Calculated properties

| Compound | Symmetry | Theory | Calculated bandgap [eV] |
|---|---|---|---|
| ZnHgCuAgBr₆ | C2 | DD-r2SCANH with spin-orbit coupling | 2.73 |
| PdNa₂H₄ | I4/mmm | DFT-HSE06 | 3.47 |